Simulation summary

Task: estimate the HSE result for monoclinic B4P2AsSb (Cm).
Answer: computed band gap 1.3 eV

Task: estimate the HSE result for Se substituting for Ge in hexagonal-diamond Ge (P63/mmc) (1 in 48).
Answer: computed E_gap (HOMO-LUMO) 0.000 eV

Task: estimate the r²SCAN+rVV10 result for orthorhombic NiNbB2 (Pnma).
Answer: computed band gap 0.0 eV

Q: What does r²SCAN give for the (010) surface of Sr3SeTe2 (Immm) (13.0 Å film)?
A: The IP is 4.6 eV.

Task: estimate the r²SCAN+D3(BJ) result for Bi3SbS2Se4 (Pm).
Answer: ΔHf -0.4 eV atom⁻¹

Q: What does r²SCAN give for a neutral vacant Zn site (Va_Zn) in tetragonal ZnPd2V (P4/mmm) (32-atom host supercell, chemical potentials taken from the elemental phases)?
A: The defect formation enthalpy ΔHf is 1.5 eV.

Q: What does PET-OMAD-S (machine-learned potential) give for the (10-10) surface of MgCu2In (P63/mmc) (11.3 Å film)?
A: The surface energy per unit area is 1.4 J m⁻².

Q: What does r²SCAN give for an Ag dopant on a Ge site (AgGe) in hexagonal Mn3Ge (1-in-6 replacement)?
A: The substitution energy is 1.1 eV.

Task: estimate the r²SCAN result for a Cd dopant on a Cu site (CdCu) in tetragonal Cu2BaO2 (I4_1/amd) (1-in-12 replacement).
Answer: computed largest eigenvalue gap in the neighborhood of the Fermi level 0.955 eV and computed E_gap (HOMO-LUMO) 0.133 eV

Q: What does PBEsol+SOC give for MnFe4Ni5 (P4/m)?
A: The density of states N(E) averaged over approximately EF ± 0.2 eV is 0.933 states/eV per atom, the maximum local spin moment is 2.584 μ_B and the largest orbital moment magnitude on any atom is 0.049 μ_B.

Q: What does HSE give for the (10-10) facet of trigonal Zn3Au2 (P-3m1) (11.1 Å thick film) (remark: doubtful: it includes the strain energy of another functional's geometry)?
A: The surface energy per unit area is 1.1 J m⁻².

Task: estimate the GGA-PBEsol result for the (11-20) facet of rhombohedral Cu4NiCo (R-3m) (5.7 Å thick film).
Answer: surface energy per unit area 1.5 J m⁻²